Calculated properties

Crystal	Symmetry	Case	Method	ΔE_f [eV atom⁻¹]
In2Al3BiSb4	R3m	-	HSE06+D3	-0.09
WP	P4₂mc	-	r²SCAN	-0.41
Pt₂Al₃Ge	Pnma	-	r²SCAN	-0.83
AcCdPO	R-3m	-	r²SCAN	-1.98
AgGe₂AsP₂	Cmc2₁	-	HSE06+D3	0.03
Cs₂RbHf₃Ge₃SbO₁₆	Cm	-	r2SCANh	-2.56
MnGeO₄	Cmmm	-	r²SCAN	-1.91
Mg₂Mn₃O₈	R-3m	-	HSE	-2.06
Cr₂MnC₃	P-62m	treated as non-magnetic	r²SCAN	0.13
W₂O₃(PO₄)₂	R-3m	-	r2SCAN+U	-2.22
Si₃As₄O₁₂	P1	-	r²SCAN	-2.06
NiGe	P-62m	-	r²SCAN	-0.17